First-principles data

K2HF [P4/mmm], +3% biaxial strain in the (110) plane by GW (G0W0@PBE) → calculated smallest valence-to-conduction band gap at the same k-point 7.189 eV